DFT results

| Formula | Space group | Functional | Result |
|---|---|---|---|
| magnesium ferrite | R3m | r2SCAN+U | calculated minimum direct energy gap 2.24 eV |
| strontium cobalt oxide SrCo2O3 | Cmcm | r2SCAN+U | V/N 13 Å³/atom |
| Zr2CdZn | Fm-3m | r²SCAN | calculated electronic band gap 0.0 eV |
| lanthanum lutetium oxide LaLu3O6 | P6_3/m | r2SCANh | calculated minimum direct energy gap 4.95 eV; ρ_calc 8.30 g/cm3 |
| rhodium platinum germanide RhPtGe | Pnma | r²SCAN | rigidity modulus 54 GPa; Young's modulus E 148 GPa |
| layered lithium iron(III) oxide | R-3m | PBEsol+DMFT at 600 K, paramagnetic | largest equal-time local moment ⟨m_z²⟩^(1/2) from dynamical mean-field theory (DMFT) 4.74 Bohr magnetons; maximum persistent local magnetic moment along one axis in the paramagnetic state (DMFT) 4.7 Bohr magnetons; DMFT band gap in the paramagnetic phase 4.3 eV |
| monoclinic double perovskite Sr2LuTaO6 | - | HSE06 | calculated electronic band gap 5.5 eV |
| potassium dithioferrate | I-4m2 | GGA-PBE | formation energy from the elements -0.7 eV per atom |